Computed values

Formula & Space group & Functional & ΔE_f [eV atom⁻¹] \\
\hline
Ca5Pd2Ge & Fmmm & r²SCAN & -0.58 \\
Li3LaBi2 & P-3m1 & r2SCAN+rVV10 & -0.88 \\
ZrNbTe4 & C2/m & r2SCAN+rVV10 & -0.76 \\
Ba2PdH2 & I4/mmm & GGA-PBEsol & -0.48 \\
Hf5Pt4Bi & Pmmn & r2SCAN+rVV10 & -0.98 \\
ScGeO2N & P6_3/mmc & HSE & -2.07 \\
Ca2PBr & I4_1/amd & r²SCAN & -1.78 \\
Be7Te5Se2 & P2_1 & HSE & -0.60 \\